DFT results

* ordered Sn₀.₅Ge₀.₅S₀.₂₅Se₀.₇₅ in Pm, neutral Se vacancy defect (VSe) (site 3 of 6), 32-atom supercell, referenced to the pure elements: SCAN (remark: doubtful: it includes the strain energy of another functional's geometry) E_f 2.38 eV
* LaAs₃O₉ in C222₁, neutral O vacancy defect (VO) (site 5 of 5), 26-atom supercell, referenced to the pure elements: BLYP (remark: doubtful: it includes the strain energy of another functional's geometry) E_f 0.24 eV
* ordered SnS₁.₂₅Se₀.₇₅ in Cm, neutral S vacancy defect (VS) (site 2 of 3), 24-atom supercell, referenced to the pure elements: PBEsol E_f 1.57 eV
* WNbSi₄ in C2/m, neutral W on the Nb site (WNb), 36-atom supercell, referenced to the pure elements: optB88-vdW (remark: doubtful: it includes the strain energy of another functional's geometry) E_f 0.46 eV